Calculated properties

| Crystal | System | Functional | Remark | Transition-state energy of an earlier step on adsorption (relative to the separated reactants) [eV] |
|---|---|---|---|---|
| a-Al2O3 (7.2 OH/nm²) | reaction O-H* + Si(nPr)Cl3 → O-Si(nPr)Cl2* + HCl (Si(nPr)Cl3 = trichloro(propyl)silane), 1.11 nm² cell | HSE06-D3(BJ)//r²SCAN+rVV10 | r2SCAN+rVV10 missed its lab check on barriers; a lower path may exist; an adduct forms first, over the path's highest saddle; one patch of a glass that a learned potential made; the slab has a lower form | -0.66 |